| Crystal | Symmetry | System | Method | Remark | Substitution energy [eV] |
|---|---|---|---|---|---|
| α-quartz GeO2 | P3121 | Pd substituting for Ge, 1 in 9 | PBEsol | - | 6.87 |
| SrCaPb<sub>2</sub>Te<sub>4</sub> | P2/m, monoclinic | Al-for-Pb substitution (site 1 of 2), 1/8 substitution | HSE06 | - | 1.44 |
| ordered HfSe<sub>1.5</sub>Te<sub>0.5</sub> | Pm, monoclinic | Sb-for-Se substitution (site 2 of 3), 1/12 substitution | r²SCAN+D3(BJ) | - | 2.72 |
| geikielite (magnesium titanate) | - | Cr-for-Mg substitution, 1/14 substitution | PBEsol | - | 3.05 |
| Sc<sub>4</sub>ZnS<sub>2</sub> | P2<sub>1</sub>/m, monoclinic | N-for-S substitution, 1/8 substitution | r2SCAN | - | 0.35 |
| purple plague (AuAl<sub>2</sub>) | Fm-3m, cubic | Ta-for-Al substitution, 1/32 substitution | PET-OMAD-S (machine-learned potential) | - | 1.94 |
| Ti<sub>2</sub>Al<sub>2</sub>Hf<sub>2</sub>C<sub>5</sub> | R-3m, rhombohedral | B-for-C substitution (5-fold site), 1/15 substitution | MACE-MPA-0 (machine-learned potential) | - | 2.00 |
| Cd<sub>2</sub>HfSnO<sub>6</sub> | R3, rhombohedral | In-for-Sn substitution, 1/4 substitution | r2SCAN | - | 2.49 |
| 2H-molybdenum diselenide | - | Hf-for-Mo substitution, 1/8 substitution | MACE-MPA-0+D3(BJ) (machine-learned potential) | - | -0.87 |
| monoclinic RuFeTe4 | P2/m | Te-site I (I_Te) (3-fold site), 1 out of 16 | vdW-DF2 | - | 0.39 |
| Hf3ZrTiSe10 | - | Sb substituting for Se (site 2 of 10) in a sheet, 1 in 20 | r2SCAN | - | 2.67 |
| MgMoN<sub>2</sub> | P6<sub>3</sub>/mmc, hexagonal | W-for-Mo substitution, 1/8 substitution | PBEsol | - | -0.09 |
| Ba<sub>2</sub>YPd<sub>3</sub>Sb<sub>4</sub> | C222, orthorhombic | Sn-for-Sb substitution (site 2 of 3), 1/12 substitution | HSE06 | - | 0.19 |
| NbTi2Si2C5 | P3m1 | Ga substituting for Si (site 1 of 2), 1 in 8 | r2SCAN | - | 0.68 |
| In<sub>3</sub>NSb<sub>2</sub> | I-4m2, tetragonal | Cd-for-In substitution (next to 4 Sb), 1/15 substitution | PBEsol | - | 0.18 |
| pyrite-type palladium pernitride | - | Lu-for-Pd substitution, 1/8 substitution | HSE06 | doubtful: it includes the strain energy of another functional's geometry | -2.94 |
| ordered In<sub>0.75</sub>Ga<sub>0.25</sub>Se | P3m1, trigonal | Hg-for-Ga substitution, 1/4 substitution | PET-OMat-S+D3(BJ) (machine-learned potential) | - | 0.80 |
| SrPtGa<sub>3</sub> | I4mm, tetragonal | Zn-for-Pt substitution, 1/5 substitution | HSE06 | - | 1.61 |
| molybdenum mononitride (MoN) | P31c, trigonal | Mg-for-Mo substitution (site 1 of 2), 1/24 substitution | r2SCAN | doubtful: a reported test of magnetic order or of stability may not show what is said of it | -0.80 |
| KBi<sub>2</sub>NbO<sub>6</sub> | C2/c, monoclinic | Ba-for-K substitution, 1/4 substitution | OFR2 | doubtful: it includes the strain energy of another functional's geometry | -0.92 |
| Ga<sub>2</sub>AlB<sub>2</sub>As<sub>5</sub> | Cm, monoclinic | Te-for-B substitution (site 1 of 2), 1/12 substitution | PET-OMat-S+D3(BJ) (machine-learned potential) | - | 2.01 |
| hexagonal BaNiO3 (barium nickelate) | No. 186 | Sc-on-Ba substitution, 1 out of 6 | r2SCAN | doubtful | 0.77 |
| Bi<sub>2</sub>OS<sub>2</sub> | Cmme, orthorhombic | P-for-S substitution (4-fold site), 1/12 substitution | PET-OMat-S (machine-learned potential) | doubtful: it includes the strain energy of another functional's geometry | 1.49 |
| Ca<sub>3</sub>ZnAl<sub>3</sub>Sn<sub>2</sub> | P31m, trigonal | Sb-for-Sn substitution, 1/12 substitution | HSE06 | - | -0.58 |